r2SCAN predicts that Y2C2Te (C2/m) has a C-p PDOS at E_F of 0.104 per eV per atom of any kind.